| compound | symmetry | case | functional | remark | result |
|---|---|---|---|---|---|
| zinc blende SiGe | F-43m | antimony at the silicon position next to boron at the germanium position, an ordered alloy, charge 0, C3v symmetry, local vibrational mode: the 3rd highest of 3, 2-fold degenerate, in a phonon gap | r2SCAN meta-GGA | - | mode kinetic energy fraction on the 3rd-largest contributor of 3 nearby Ge atoms 0.04 |
| CH3CH(CH3)OH(ad) on a Rh(111) slab preloaded with 1.9 acac ligands per nm² | - | 1.57 nm² cell, acac: acetylacetonate | rev-vdW-DF2 | this method missed its lab check on clean surfaces | adsorption energy (negative values indicate binding) -1.10 eV |
| Cl-passivated Ge(111), one Cl per top Ge, with 2.4 nm⁻² O added by adsorption | - | reaction O(g) → O(surface), 1.25 nm² surface cell | rev-vdW-DF2//r2SCAN+rVV10 | r2SCAN+rVV10 missed its lab check on metals; a rebuilt layer, which a real surface needn't reach | average reaction energy from zero to this coverage -4.92 eV |
| anatase TiO2 | I41/amd | chromium at the titanium position, charge 0, spin 1, about C2v symmetry, nucleus: O with 2 Ti at 1.88 to 1.89 Å and 1 Cr at 2.06 Å, 2.06 Å from the atom with the most spin | r2SCAN on HSE06 geometries | in a test radical the isotropic part was over 25% off the all-electron value | isotropic ¹⁷O HFCC -0.83 MHz; ¹⁷O anisotropic hfi parameter (A∥ − a)/2 -1.82 MHz |
| amorphous As2Se3 | - | one H2 molecule, at one cell's bottleneck, centred 1.52 Å from the nearest atom of the undisturbed glass, closest contact H to Se 2.63 Å | PBE0-D3(BJ) on r2SCAN+rVV10 geometries | not checked against measurements; a learned potential made the glass | permeation energy barrier ΔE_perm (top of the easiest pathway through the glass, with the free gas as zero) 0.18 eV; percolation barrier for diffusion through the glass, measured from the deepest site 0.32 eV |
| alpha-Al2O3 | R-3c | Cr on Al's site, charge +1, spin 1, about C1 symmetry, nucleus: Al with 6 O at 1.83 to 2.01 Å, 2.83 Å from the atom with the most spin, mean of 2 alike | r2SCAN on HSE06 geometries | - | N↑ − N↓ in the atom's Voronoi cell 0.002 electrons |
| ZrO2/SiO2 on Si(001) | - | Si atom (bonded to 3 Si at 2.39 to 2.44 Å; 0.0 Å from the defect's centre; 0.2 Å into the Si from the Si/SiO2 interface at the channel's upper face) at a Si dangling bond (backed by three Si) (charge -1; 0.2 Å into the Si from the Si/SiO2 interface at the channel's upper face) in a stack | HSE06 ΔSCF | atoms' shifts narrowly missed their lab check; one small model of the interface; the frozen core made Si's shifts 12% too large in test molecules | Si 2p XPS chemical shift from the mean binding energy inside the defect-free silicon -1.24 eV |
| hydroxylated α-cristobalite SiO2(101) (single silanols, 4.9 OH/nm²) | - | band of the Si-O stretch of OH bonded to Si (mixed with the bend of OH bonded to Si; motion of the slab's own bonds; one mode per cell) at the reacting site after the step O-HfCl3* + H → O-HfCl2* + HCl (earlier: HfCl4 binds at O-H and loses Cl as HCl), cell area 1.6 nm² | r2SCAN+rVV10 | the product may have lower forms; less sure, as it couples to atoms that were held | contrib. of named motion to band 55 % |
| N vacancy plus H close to the interface between Si3N4 and a polar face of Al0.25Ga0.75N | - | 1.4 Å inside the a-Si3N4 layer, measured from interface 2 with the N-face (000-1) of Al0.25Ga0.75N | HSE06 hybrid DFT | one site in one model; one charge is only metastable; the passivant doesn't stay bonded at the defect; its depth differs with its charge; this method missed its lab check | (+2/+1) charge transition level above the VBM of Al0.25Ga0.75N 5.12 eV |
| GaAl7N8 (gallium aluminum nitride) | Cm | barium at the aluminum position, ordered alloy, Wyckoff position 2a, coordinated by 4 N at an average distance of 1.90 Å | DD-RSH-CAM | a lower state may be missing; a further charge may be stable; this method missed its lab check | upper limit of the stable charge-state range 3 e; lower limit of the stable charge states -1 e |
| monoclinic (P21/c) ZrO2 with Mg on 3.12% of the cation sites and Mo on 3.12% of the cation sites | - | stress-free, one quasi-random Zr30MgMoO64 cell | r2SCAN+rVV10 | - | average QTAIM atomic charge of Mo 2.85 e |
| wurtzite ZnO | P63mc | molybdenum at the zinc position, net magnetization 1 μB (q = +3), 2 μB (q = +2) | HSE06 hybrid DFT | such values missed their lab check | lattice relaxation energy in charge state +3, starting from the relaxed structure of charge state +2 0.99 eV; electron–phonon coupling strength (Huang–Rhys factor) in charge state +3, from the geometry of charge state +2 28; effective mode energy in charge state +3, one-dimensional +3/+2 configuration coordinate 32 meV; lattice relaxation energy in charge state +2, starting from the relaxed structure of charge state +3 1.06 eV; electron–phonon coupling strength (Huang–Rhys factor) in charge state +2, from the geometry of charge state +3 29; effective mode energy in charge state +2, one-dimensional +3/+2 configuration coordinate 32 meV |